First-principles data

When the bcc W Σ5 (310)[001] symmetrical tilt grain boundary containing P (interstitial, 6.3 solute atoms per nm²) is calculated with PBEsol + SOC + Landauer transport (remark: the same calculation in r2SCAN missed its lab check on pure metals' clean boundaries; the solute changed the boundary's structure; may not be converged), the solute contribution to the specific grain boundary resistance is 0.49 fΩ m², the specific resistance is 1.73 fΩ m², the mean electron reflection probability is 58.2 % and the Landauer conductance divided by cross-sectional area is 0.3368 ×10¹⁵ S/m². When the Co impurity in the coherent twin boundary (Σ3 [1-10](111) symmetric tilt) of FCC Ir (substituting for Ir, 3.12 solute atoms per nm²) is calculated with LDA + Landauer transport (remark: the same calculation in r2SCAN missed its lab check on pure metals' clean boundaries; what a magnetic solute adds depends strongly on the functional; may not be converged), the solute contribution to the specific grain boundary resistance is 0.0868 fΩ m², the specific resistance is 0.183 fΩ m², the mean electron reflection probability is 26.0 % and the Landauer conductance divided by cross-sectional area is 1.423 ×10¹⁵ S/m².